DFT results

Formula & Case & Functional & Remark & Stable charge state q for all Fermi levels in the 4H-SiC gap [e] \\
\hline
Ge_Si near the interface of SiO2 with the polar (0001) and (000-1) faces of 4H-SiC & within the 4H-SiC layer, 1.4 Å from its C-polar (000-1) face adjoining SiO2 at interface 2, site bonded to 4 C & HISS & one site in one model; shallow levels aren't counted & 0.00 \\